{"compound": "MoSeTe", "space_group": "P-3m1", "system": "P incorporated on the Se sublattice (P_Se), 1 in 8", "method": "rev-vdW-DF2", "calculated highest occupied to lowest unoccupied eigenvalue gap [eV]": 0.000}
{"compound": "GaAlAsSb", "space_group": "R3m", "system": "Se incorporated on the As sublattice (Se_As), under +2% of biaxial strain in the (0001) plane (on the ordered crystal's own axes), 1 in 7", "method": "PBE", "calculated highest occupied to lowest unoccupied eigenvalue gap [eV]": 0.000}
{"compound": "Cd3S2Se", "space_group": "P3m1", "system": "As incorporated on the Se sublattice (As_Se) (site 2 of 2), 25% As", "method": "LDA", "calculated highest occupied to lowest unoccupied eigenvalue gap [eV]": 0.000}
{"compound": "CdHg4Te5", "space_group": "Cm", "system": "S incorporated on the Te sublattice (S_Te) (site 4 of 5), 1 in 15", "method": "PBEsol", "calculated highest occupied to lowest unoccupied eigenvalue gap [eV]": 0.000}
{"compound": "SnGe3Si2N8", "space_group": "Pm", "system": "Al substituting for Ge (site 1 of 3), 16.7% Al", "method": "HSE06", "calculated highest occupied to lowest unoccupied eigenvalue gap [eV]": 0.000, "maximum local spin moment [μ_B]": 0.275}
{"compound": "2H-SiC", "space_group": "P63mc", "system": "In incorporated on the Si sublattice (In_Si), 1 in 18", "method": "PBE0", "calculated highest occupied to lowest unoccupied eigenvalue gap [eV]": 0.000}
{"compound": "Ge3Si", "space_group": "R-3m", "method": "LDA", "calculated highest occupied to lowest unoccupied eigenvalue gap [eV]": 0.164}
{"compound": "C", "system": "P substituting for C in a sheet, 1.39% P", "method": "rSCAN", "calculated highest occupied to lowest unoccupied eigenvalue gap [eV]": 0.000}
{"compound": "MnNiTi2O6", "space_group": "R3", "method": "revPBE", "calculated highest occupied to lowest unoccupied eigenvalue gap [eV]": 0.471}
{"compound": "SnGe2SeTe2", "space_group": "P3m1", "system": "B incorporated on the Ge sublattice (B_Ge) (next to 6 Te), 12.5% B", "method": "HSE06", "calculated highest occupied to lowest unoccupied eigenvalue gap [eV]": 0.167, "M_tot per cell [μ_B]": 1, "maximum local spin moment [μ_B]": 0.227}
{"compound": "SnGe7Si4", "space_group": "P3m1", "system": "neutral missing Ge atom (v_Ge) (site 2 of 7), 36-atom cell", "method": "HSE06", "remark": "doubtful: the moment doesn't fit the electron count, so bands are partly filled on this k-mesh", "calculated highest occupied to lowest unoccupied eigenvalue gap [eV]": 0.000, "M_tot per cell [μ_B]": 0.999, "maximum local spin moment [μ_B]": 0.141}
{"compound": "Si4CGe3", "space_group": "Pm", "system": "S substituting for C (site 2 of 2), 1 in 4", "method": "PBEsol", "calculated highest occupied to lowest unoccupied eigenvalue gap [eV]": 0.000}
{"compound": "Sc6InN7", "space_group": "C2/m", "system": "neutral missing N atom (v_N) (site 2 of 4), 28-atom cell", "method": "LDA", "calculated highest occupied to lowest unoccupied eigenvalue gap [eV]": 0.000}
{"compound": "GaB2P3", "space_group": "I-4m2", "system": "Ge incorporated on the P sublattice (Ge_P) (next to 2 B), 1 in 15", "method": "r2SCAN", "calculated highest occupied to lowest unoccupied eigenvalue gap [eV]": 0.000}
{"compound": "Ge3Si5", "space_group": "Amm2", "system": "neutral Cu interstitial, under +1% of biaxial strain in the (100) plane ({110} on the underlying cubic axes), 32-atom cell", "method": "AM05", "calculated highest occupied to lowest unoccupied eigenvalue gap [eV]": 0.000}
{"compound": "GeSi9", "space_group": "I-4", "system": "neutral Ge vacancy, 40-atom cell", "method": "revTPSS", "calculated highest occupied to lowest unoccupied eigenvalue gap [eV]": 0.000}